{"formula": "gas-phase dissociation Bi(NMe2) → Bi + NMe2", "xc": "B2GP-PLYP-D3(BJ)//ωB97X-D3(BJ)", "remark": "not checked against measurements; a ground state's spin is unsure", "BDE at 0 K [eV]": 1.61}